Simulation summary

orthorhombic In3P2Sb in Pmm2 by DFT (r2SCAN) => energy of formation -0.3 eV per atom
orthorhombic Sc4BiTeS2 in Pmmm by DFT (r2SCAN) => energy of formation -1.4 eV per atom
tetragonal PdZn3 in I4/mmm by r2SCAN-L (remark: doubtful: it includes the strain energy of another functional's geometry) => energy of formation -0.3 eV per atom
rhombohedral Pt3Zn2 in R-3m by r2SCAN+SOC (remark: doubtful: it includes the strain energy of another functional's geometry) => energy of formation -0.4 eV per atom
monoclinic strontium monofluorophosphate in P21/c by DFT (LDA) (remark: doubtful: it includes the strain energy of another functional's geometry) => energy of formation -3.2 eV per atom
monoclinic In2GaAlS6 in C2/c by hybrid DFT (HSE06) => energy of formation -0.8 eV per atom
CdZn3Se2Te2 in P3m1 by hybrid DFT (HSE06) => energy of formation -0.7 eV per atom
monoclinic NbMoS3Se in Pm by HSE06+D3(BJ) (remark: doubtful: it includes the strain energy of another functional's geometry) => energy of formation -1.1 eV per atom
monoclinic Ga8PAs6Sb in Cm by MACE-MPA-0 (machine-learned potential) => energy of formation -0.3 eV per atom
rhombohedral Cu2Sn3 in R-3c by BEEF-vdW (remark: doubtful: it includes the strain energy of another functional's geometry) => energy of formation 0.1 eV per atom
orthorhombic SnGeTe2 in Pmc21 by hybrid DFT (HSE06) (remark: doubtful: it includes the strain energy of another functional's geometry) => energy of formation -0.1 eV per atom
Rb2In2As2O in C2/m by BEEF-vdW (remark: doubtful: it includes the strain energy of another functional's geometry) => energy of formation -0.8 eV per atom
orthorhombic ZrTi2Ni4Si4 in Immm by DFT (r2SCAN) => energy of formation -0.9 eV per atom
hexagonal CaPd4Ga6 in P-6m2 by optB88-vdW (remark: doubtful: it includes the strain energy of another functional's geometry) => energy of formation -0.5 eV per atom
monoclinic PbSnSSe in P21/m by hybrid DFT (HSE06) => energy of formation -0.5 eV per atom
Nb3Te2Se4 in P1 by HSE06+D3(BJ) => energy of formation -0.8 eV per atom
tetragonal magnesium germanium nitride in I-42d by rev-vdW-DF2 (remark: doubtful: it includes the strain energy of another functional's geometry) => energy of formation -0.7 eV per atom
orthorhombic Ta2W6NbMo in Amm2 by WC (remark: doubtful: it includes the strain energy of another functional's geometry) => energy of formation -0.1 eV per atom
tetragonal SrNi2Ga2 in P4/nmm by OFR2 (remark: doubtful: it includes the strain energy of another functional's geometry) => energy of formation -0.4 eV per atom
hexagonal tungsten digermanide in P6222 by DFT (r2SCAN) => energy of formation 0.2 eV per atom
monoclinic Ge3Si in P21/m by SG4 (remark: doubtful: it includes the strain energy of another functional's geometry) => energy of formation 0.0 eV per atom
Mo2C in P-31m by hybrid DFT (HSE06) (remark: doubtful: it includes the strain energy of another functional's geometry) => energy of formation -0.1 eV per atom [measured: Mo2C (β, hexagonal, P63/mmc): formation enthalpy = -46 kJ/mol, or -0.159 eV/atom (298 K)]
Ti6ZnAs2 in P-62m by DFT (LDA) (remark: doubtful: it includes the strain energy of another functional's geometry) => energy of formation -0.6 eV per atom
hexagonal CoNiCu2 in P-6m2 by WC (remark: doubtful: it includes the strain energy of another functional's geometry) => energy of formation 0.1 eV per atom
LuClBr2 in C2/m by optB88-vdW => energy of formation -2.5 eV per atom
monoclinic Sr2AgGe2 in C2/m by DFT-PBEsol => energy of formation -0.5 eV per atom
La5NO2SeS3 in Cm by SevenNet-0 (machine-learned potential) => energy of formation -2.5 eV per atom
Ba4SrAu in P21/m by hybrid DFT (HSE06) (remark: doubtful: it includes the strain energy of another functional's geometry) => energy of formation -0.2 eV per atom
monoclinic SnSb3Te6 in Cm by rVV10 => energy of formation -0.1 eV per atom
tetragonal Lu2SnTe in I-42d by LAK (remark: doubtful: it includes the strain energy of another functional's geometry) => energy of formation -0.4 eV per atom
tetragonal InSn3Se4 in P4/mmm by hybrid DFT (HSE06) (remark: doubtful: it includes the strain energy of another functional's geometry) => energy of formation -0.4 eV per atom
trigonal Mn6CN2 in P-31m by DFT (r2SCAN) (remark: doubtful) => energy of formation -0.3 eV per atom